DFT results

When tetragonal Ag2CuPbTe4 (I-42m) is calculated with DFT (PBEsol), the theoretical Eg is 0.00 eV.
We ran CAM-B3LYP on monoclinic Cs2KInI4 (P2/m) and found that its theoretical Eg is 6.23 eV.